Simulation summary

At the r2SCAN+rVV10 level, a neutral Ga atom on Al's site in bare AlN(10-10) surface (1.23 nm² supercell) shows an avg. Ga-host bond length (top atomic layer) of 1.86 Å, a mean Ga–host bond distance with Ga in the 2nd atomic layer of 1.94 Å, a mean Ga–host bond length d_avg at a site in the third atomic layer of 1.94 Å, a mean length of the Ga atom's bonds to the host (in the fourth atomic layer) of 1.94 Å and an average bond length between a Ga atom in the sixth atomic layer and its host neighbors of 1.94 Å.